{"formula": "Nb2Ti4C3Sb3", "sg": "C2/c", "xc": "DFT (r2SCAN)", "ρλ product along the least favorable axis [×10⁻¹⁶ Ω m²]": 21.8}
{"formula": "RbK2SbCl6", "sg": "R3", "xc": "hybrid DFT (HSE06)", "calculated minimum direct energy gap [eV]": 4.53, "bandgap calculated with spin–orbit coupling (SOC) [eV]": 4.26, "calculated direct gap E_g,dir with spin-orbit coupling included [eV]": 4.28}
{"formula": "In2CuSe2S2", "sg": "C2", "xc": "r2SCAN+rVV10", "volume per atom [Å³ per atom]": 24.3}
{"formula": "Mg3In", "sg": "Pmmm", "xc": "DFT (r2SCAN)", "V_zz at the In nucleus [×10²¹ V/m²]": 7.13, "asymmetry parameter of the electric field gradient at In": 0.08, "abs(C_Q) for In [MHz]": 133, "highest-frequency In NQR line [MHz]": 22.2}